DFT results

PBEsol run on KReO4 in C2/c, neutral interstitial H atom (H_i), 24-atom cell finished: maximum host-atom displacement Δr_max = 0.393 Å
PBEsol run on Sr in Im-3m, (311) surface, 9.4 Å film finished: workfunction = 2.5 eV [observed: Sr (phase not stated): work function = 2.59 eV (relatively uncertain value, thermionic emission)]
PBE run on luzonite-type In0.25Ga0.75N, Eu substituting for In (Eu_In), 1 in 4 finished: cell length a = 4.699 Å, mean dopant–neighbour distance over the 4 closest atoms = 2.244 Å, atomic volume change ΔΩ/Ω_0 = 1.521 %
PBE run on ordered LuTa0.5Nb0.5O4 in P2 finished: bulk modulus B = 94 GPa
PBE run on TiSiC2 in Cm, As substituting for C (site 3 of 10), 1 in 20 finished: ΔE_sub = 2.3 eV
SevenNet-0 (machine-learned potential) run on NbWCN in Pmm2, Hf substituting for W, under -4.5% of biaxial strain in the (010) plane (on the ordered crystal's own axes), 1 in 8 finished: ΔE_sub = -2.1 eV
r2SCAN+rVV10 run on α-Ti in P63/mmc, neutral Ti vacancy, 36-atom cell finished: electronic density of states near the Fermi level (within about 0.4 eV) = 1.109 states/eV per atom
r2SCAN+D3(BJ)+SOC run on rock-salt LuS in Fm-3m, (0 0 1) surface plane, 15.9 Å film finished: workfunction = 2.4 eV
PBEsol+D3(BJ) run on In2GaAl3P3As3 in Cm, (0 1 0) surface plane, 18.2 Å film finished: ionisation energy = 5.2 eV
PBE run on ZrTa2C3 in P-3m1, neutral antisite Ta on the Zr sublattice (Ta_Zr), 24-atom cell, from the pure elements finished: E_form = 0.8 eV
PBE+D3(BJ) run on PtCdSb3 in I4mm, sheet, 1 layer finished: electronic density of states near the Fermi level (within about 0.2 eV) = 0.467 states/eV per atom
PBEsol run on TiNiGe2 in Pmn21, (1 0 0) surface plane, 7.7 Å film finished: electronic density of states near the Fermi level (within about 0.2 eV) = 0.597 states/eV per atom